Computed values

a-HfO2 (6.7 OH/nm²), reaction O-H* + SiMe3(NEt2) → O-SiMe3* + HNEt2 (SiMe3(NEt2) = (diethylamino)trimethylsilane), 1.19 nm² cell by ωB97M-V//r²SCAN+rVV10 (remark: r2SCAN+rVV10 missed its lab check on barriers; one patch of a glass that a learned potential made; the saddle covers only part of the step) => activation energy from the adsorbed state 0.80 eV, transition-state energy relative to the separated reactants -0.35 eV
clean amorphous InGaZnO4 surface, F atom (bonded to 2 Zn of the surface) of reacted ClF3 (split into ClF2 (on In and O) and F (on Zn)), coverage 0.86 per nm² by r²SCAN ΔSCF on r²SCAN+rVV10 geometries (remark: not checked against measurements; one small patch, and a learned potential made the glass; other products may be lower) => F 1s core-electron binding energy (CEBE) shift referenced to the mean CEBE of the inequivalent F atoms attached to Cl in an isolated ClF3 molecule -3.35 eV, initial-state part of the F 1s shift (relative to F bonded to Cl in gaseous ClF3, the mean over its unlike such atoms) -2.16 eV, final-state (screening) part of the F 1s shift (relative to F bonded to Cl in gaseous ClF3, the mean over its unlike such atoms) -1.19 eV
the gas-phase reaction MoCl5(py) → MoCl5 + pyridine, py: pyridine by PBE0-D3(BJ) => reactant Mo-N distance to the leaving group 2.295 Å, total Mayer-Wiberg bond order to the leaving ligand 0.34, inverse compliance constant of the breaking bond 110 N/m, QTAIM charge of the leaving ligand in the reactant 0.15 e, electronic bond dissociation energy without fragment relaxation 162 kJ/mol
O vacancy in amorphous Ga–Zn–O with a cation ratio Ga:Zn of 1:1 by HISS (remark: a learned potential made the glass; not checked against measurements) => σ_sites of the minimum single-hop vacancy hopping barrier, q = +2 0.43 eV
free-standing monolayer PdSe2 (pentagonal) by dielectric-dependent range-separated hybrid r²SCAN => theoretical band gap energy 2.80 eV
a-In–Ga–Zn–O with cation ratio In:Ga:Zn = 1:1:2, In atom (bonded to 6 O; 3.76 Å from the defect) at interstitial H (charge -1; as H on metal; nearest metals In at 1.8 Å, In at 1.9 Å, Zn at 2.2 Å, Zn at 2.9 Å and Zn at 3.2 Å) by r²SCAN (remark: such values missed their lab check, which had only other elements; a learned potential made the glass; usually not the lowest form at this charge; includes a lasting rearrangement of the glass) => indium-115 quadrupolar coupling C_Q 157 MHz, electric field gradient asymmetry parameter 0.56
gaseous CoH(CO)2, name: dicarbonylhydridocobalt by PBE0-D3(BJ)//ωB97X-D3(BJ) (remark: not checked against measurements; the double hybrid and the other functionals disagree) => adiabatic electron affinity Eea 1.34 eV, negative-ion vertical detachment energy 2.08 eV
Si, substitutional Al neighboring a C interstitial (Al_Si–C_i), charge 0, spin 1/2, about C2v symmetry, nucleus: Al with 1 C at 1.88 Å and 2 Si at 2.35 Å, part of the defect, 1.88 Å from the atom with the most spin by HSE => quadrupole coupling constant CQ(²⁷Al) 36.4 MHz, asymmetry parameter η 0.04, Voronoi atomic spin population ρ 0.006 electrons, local s-channel spin population (PAW-sphere projection) -0.004 electrons, p contribution to the site's PAW-sphere spin magnetisation -0.006 electrons, d-orbital spin population in the atom's PAW sphere 0.011 electrons